Computed values

AlHMe2 adsorbed on bare Ru(0001), coverage 0.99 per nm², intact; rev-vdW-DF2 (remark: at best metastable, as a reacted form is lower in r2SCAN+rVV10); shortest Al(adsorbate)-Ru(surface) bond length: 2.49 Å
Al(CH$_{3}$CH(CH$_{2}$)CH$_{3}$)2Cl* on Al-terminated RuAl(100); rev-vdW-DF2; shortest adsorbate-to-substrate Al–Ru bond distance: 2.58 Å; shortest Al_ads–Al_surf distance: 2.58 Å; shortest adsorbate-to-substrate C–Al bond distance: 2.29 Å; shortest adsorbate-to-substrate Cl–Al bond distance: 2.39 Å; maximum Al–C bond distance in the adsorbate: 2.21 Å; r$_{max}$(C–C), adsorbate-internal bonds: 1.54 Å